Computed values

Task: estimate the r2SCAN+rVV10 result for Sn3Ge3Se2Te4 in Cm (at 4.5 GPa).
Answer: volume 25.6 Å³/atom

Q: What does CHGNet 0.3.0 (machine-learned potential) give for Si3C in P3m1 (at 15 gigapascals) (remark: doubtful: it relaxed to a cell whose proportions differ from the given one's by over 8%)?
A: The volume is 12.5 Å³/atom.

Q: What does MACE-MPA-0 (machine-learned potential) give for Ga3BN2P2 in P3m1?
A: The volume is 13.9 Å³/atom.

Task: estimate the DFT (LDA) result for ZnHgPb2O6 in R3.
Answer: volume 13.0 Å³/atom